| compound | space group | system | method | result |
|---|---|---|---|---|
| tetragonal Hg₄CdS₅ | #119 | uniaxially strained by +4.5% along [110] | PBE | a-axis length 4.297 angstrom; unit-cell parameter c 29.31 angstrom; crystal density 6.610 g/cm³; mean nearest-neighbor separation 2.598 angstrom; shortest S–neighbor distance in the first coordination shell 2.582 angstrom; first-shell S bond distance (max.) 2.606 angstrom |
| tetragonal AsCoO₃ | #99 | under 6 GPa | PBEsol | a-axis length 3.541 angstrom; unit-cell parameter c 3.942 angstrom; crystal density 6.110 g/cm³; mean nearest-neighbor separation 1.868 angstrom; average of the 4 shortest interatomic distances from the As site 2.117 angstrom |
| monoclinic ReMoSe₄ | #8 | uniaxially strained by -2.4% along [100] | rev-vdW-DF2 | a-axis length 12.91 angstrom; b 3.268 angstrom; unit-cell parameter c 5.742 angstrom; crystal density 8.282 g/cm³; mean nearest-neighbor separation 2.520 angstrom; shortest Re–neighbor distance in the first coordination shell 2.498 angstrom |
| monoclinic AlB₅As₆ | #6 | ε_biax = +1% in the (100) plane | rev-vdW-DF2 | a-axis length 6.088 angstrom; b 3.526 angstrom; unit-cell parameter c 8.720 angstrom; crystal density 4.706 g/cm³; mean nearest-neighbor separation 2.120 angstrom; shortest As–neighbor distance in the first coordination shell 2.057 angstrom |